Computed values

According to r2SCAN on HSE06 geometries, a vacancy of Zn in wurtzite ZnO (P63mc) (charge +1, spin 3/2, about C3v symmetry, nucleus: Zn with 4 O at 1.96 to 1.98 Å, 4.84 Å from the atom with the most spin, mean of 6 alike) (remark: the sign means little, as η is near 1) has a ⁶⁷Zn electric quadrupole coupling e²qQ/h of 2.10 MHz.